crystal & space group & system & method & maximum S²σ/τ at 300 K [×10¹⁰ W/(m K² s)] & maximum S²σ/τ at 600 K [×10¹⁰ W/(m K² s)] & maximum S²σ/τ at 900 K [×10¹⁰ W/(m K² s)] \\
\hline
lanthanum yttrium tantalum oxide (LaY$_2$TaO$_7$) & Cmcm & electrons & r2SCAN + SOC & 11 & 19 & 23 \\